First-principles data

Na4Mn3Sb2O10 (P-1, #2)
functional: r2SCAN+U
remark: the magnetic order is undecided
magnetic moment: 0.26 μB per atom

Li2MnF6 (P42/mnm)
functional: r2SCAN+U
remark: the magnetic order is undecided
magnetic moment: 0.33 μB per atom

Ga3AlP4 (P-43m, #215)
functional: r2SCAN+rVV10
magnetic moment: 0.00 μB per atom

CaP2 (I4122)
functional: r²SCAN
magnetic moment: 0.00 μB per atom